clean InP (111)A substrate with the (2×2) surface structure, neutral Si atom on In's site, in-plane supercell area 1.80 nm² by r²SCAN+rVV10 → mean length of the Si atom's bonds to the host (in the top atomic layer) 2.28 Å, mean length of the Si atom's bonds to the host (in the third atomic layer) 2.29 Å, mean length of the Si atom's bonds to the host (in the fifth atomic layer) 2.30 Å